Computed values

| Compound | Space group | System | Theory | Remark | Result |
|---|---|---|---|---|---|
| non-crystalline In–Ga–Zn oxide with [In]:[Ga]:[Zn] = 1:2:1 | - | Ga atom (bonded to 5 O; to 4 O without the defect; 3.34 Å from the defect) at an O vacancy with one H 3.3 Å away (charge -1; as H on metal; the missing O was bonded to 2 Ga and 1 Zn; the metals nearest to the vacant site are In at 1.5 Å, Ga at 1.8 Å, Zn at 2.1 Å, In at 3.2 Å and Ga at 3.3 Å) | HSE06 on r²SCAN geometries | such values missed their lab check; a learned potential made the glass; metals trap two of the electrons, and in HSE06 such forms are almost never as stable as charge +1 | ⁷¹Ga quadrupole coupling C_Q (eQV_zz/h) 12.5 MHz |
| unsupported (100) nanosheet of 8 cation layers taken from cubic rock-salt AlN (Fm-3m) | - | cell: 2×2, cell area: 32 Å², H₂O uptake: 3 per face per cell | r²SCAN+rVV10 | not checked against measurements; it may have no barrier to the lower form; sensitive to the arrangement of H; only metastable | unsigned vacuum potential jump ΔV_vac between opposite faces 0.00 eV; ionisation energy minus that of the adsorbate-free film (taken from the bulk valence band edge, mean of both sides) 0.27 eV |
| product complex for the gas-phase ligand-exchange reaction NbH₃F₂ + AlH₃ → NbH₄F + AlH₂F | - | singlet state | ωB97X-D3(BJ) | - | separation of the aluminum and fluorine atoms between which the reaction forms a bond 1.65 Å; Mayer bond order (MBO) of the Al–F bond created during the reaction 1.09 |
| amorphous Al2SiO5 | - | reaction Si-O + HCl → Si-Cl + H-O of one molecule with one Si-O bond, at one 1.61 Å bond picked for a low product, with the attacked Si bonded to 4 O, and the leaving O to 1 Si and 1 Al at an angle of 113° to the bond | r²SCAN+rVV10 | this method missed its lab check on reaction energies; a learned potential made the glass; other bonds change too; the search is unsure in glasses with a metal; the molecule splits at another bond first | reaction free energy (25 °C, 1 bar of each gas) 0.58 eV; reaction free energy (400 °C, 1 bar of each gas) 1.15 eV; reaction free energy (900 °C, 1 bar of each gas) 1.86 eV |
| substitutional W on the Hf site near the interface of amorphous HfO₂ on monolayer WSe₂ | - | interface 1, depth 3.4 Å into a-HfO₂, 6 oxygen neighbors | TASK | one site in one model; one charge is only metastable; the same calculation in HSE06 missed its lab check | energy separation from the monolayer WSe₂ VBM up to the (0/-1) transition level 2.05 eV |
| monoclinic HfO2 | P21/c | C on O's site next to In on Hf's site, charge 0, spin 1/2, on the O site with 3 Hf at a mean 2.08 Å, about C1 symmetry, nucleus: O with 1 C at 1.45 Å and 2 Hf at 2.13 to 2.15 Å, 1.45 Å from the atom with the most spin | PBEsol on HSE06 geometries | - | isotropic hyperfine interaction with the oxygen-17 nucleus -2.77 MHz; anisotropic ¹⁷O hyperfine coupling constant b (A∥ = a + 2b) -12.1 MHz; ¹⁷O nuclear quadrupole coupling e²Qq/h -7.55 MHz; local spin population from Voronoi analysis 0.075 electrons |
| (101)-oriented alpha-cristobalite SiO₂ with 4.9 Q3 Si-OH surface sites per nm² | - | band of the bend of OH bonded to Ir and Si (one mode per cell) at the reacting site after the step O-H* + Ir(EtCp)(cod) → O-Ir(cod)* + EtCpH (cod = 1,5-cyclooctadiene), slab model with a cell area of 1.6 nm² | r²SCAN+rVV10 | not checked against measurements; the product may have lower forms | I_IR per cell (E ⊥ surface) 49 km/mol |
| wurtzite ZnO | - | V_O-mediated S_O diffusion, path: the lowest for long-range travel within one plane, charge +2 | r²SCAN | not checked against measurements | barrier height for migration 1.49 eV |